Calculated properties

Rb2CdFCl3 (space group Immm), (100) surface, 11.1 Å film by r²SCAN -> surface energy 0.29 J/m²
orthorhombic Y5Rh2Pt (space group Fmmm), neutral vacant Rh site (Va_Rh), 32-atom cell by rev-vdW-DF2 -> DOS within ~0.4 eV of EF 0.926 states/eV per atom
monoclinic Ba3In4Ge2 (space group C2/m) by HSE06 -> calculated electronic band gap 0.00 eV
rock-salt barium polonide by MS2 -> V/N 45.6 A^3/atom
trigonal ordered Hf0.5Ti1.5C (space group P-3m1), neutral vacant C site (Va_C) (next to 2 Hf and 4 Ti), 36-atom cell, from the pure elements by r2SCAN+SOC (remark: doubtful: it includes the strain energy of another functional's geometry) -> energy of formation 2.80 eV
K2NiF4-type Ca2SiO4 (space group I4/mmm), (001) surface, 5.8 Å film by HSE06 -> ionization energy 4.83 eV
monoclinic Cu2CdSiSe3Te (space group Cm) by PET-OMat-S (machine-learned potential) -> arithmetic mean of the Voigt and Reuss shear moduli 22.43 GPa, modulus of elasticity (Hill average) 59.32 GPa, polycrystalline Poisson's ratio ν (Hill average) 0.323, polycrystalline longitudinal elastic wave velocity vl 3.989 km s⁻¹, polycrystalline shear wave velocity 2.042 km s⁻¹, Debye temperature derived from elastic moduli 234.8 K
orthorhombic Ca2BN2F (space group Pnma), (001) surface, 5.0 Å film by PET-MAD-S 1.6 (machine-learned potential) -> surface energy 1.33 J/m²